With r2SCAN, we obtain for cubic Ni3In [No. 221] (-1.2% strain applied along the [001] axis) a calculated density of 9.571 g cm⁻³, an average nearest-neighbor distance ⟨d_NN⟩ of 2.606 Å, a distance from indium to the closest atom in its first coordination shell of 2.606 Å, a longest center-to-vertex distance in the In coordination polyhedron of 2.628 Å and a mean strain normal to the load axis of 0.473 %. Calculations on cubic TiTaWGa [No. 216] with r2SCAN yield a calculated density of 12.39 g cm⁻³, an average nearest-neighbor distance ⟨d_NN⟩ of 2.759 Å, a lattice parameter along the a axis of 6.372 Å and a mean Ga-site bond distance (CN = 8) of 2.759 Å.